Calculated properties

extra H atom at an interstitial site near the amorphous SiO2/amorphous InGaZnO4 interface, 1.0 Å inside a-InGaZnO4 from interface 1, coordinated by 1 O (q = +1) or 2 Ga (q = -1) by r2SCAN (remark: one site in one model; shallow levels aren't counted) => stable charge across the gap of amorphous InGaZnO4 1 e
missing O atom with F added, near the boundary of amorphous Al2O3 on amorphous InGaZnO4, d_int = 6.4 Å (in a-InGaZnO4, from interface #1) by HISS (remark: one site in one model; shallow levels aren't counted) => stable charge across the gap of amorphous InGaZnO4 1 e
Hf on Ga's site near the interface of amorphous HfO2 on amorphous InGaZnO4, 2.9 Å into the amorphous InGaZnO4 from interface 1 by HSE06 (remark: one site in one model; shallow levels aren't counted) => stable charge across the gap of amorphous InGaZnO4 1 e